Simulation summary

At the r2SCAN+rVV10 level, the reaction SiMe(NMe2)3 → SiC7H21N3(H)* (in which the surface's O-H bond parts, with what it took from the surface in brackets; SiMe(NMe2)3 = tris(dimethylamino)(methyl)silane) on OH-terminated amorphous SiO$_2$ (4.1 OH nm⁻²) (slab cell with a surface area of 1.45 nm²) (remark: one patch of a glass that a learned potential made; the reference surface relaxed to a lower form; the slab has a lower form) shows a QTAIM charge of the reacting O atom at the transition state of -1.50 e, a QTAIM charge of the reacting H atom at the transition state of 0.58 e and a QTAIM charge of the reacting N atom at the transition state of -1.45 e.